r2SCAN+SOC predicts that the (010) surface of La2CuSn6 (space group Amm2) (8.9 Å film) has a surface energy σ of 0.77 J m-2.
HISS predicts that the (100) LaCuO3 surface (space group P2_1/c) (d_slab = 12.8 Å) (remark: doubtful: it includes the strain energy of another functional's geometry) has a surface energy σ of 0.75 J m-2.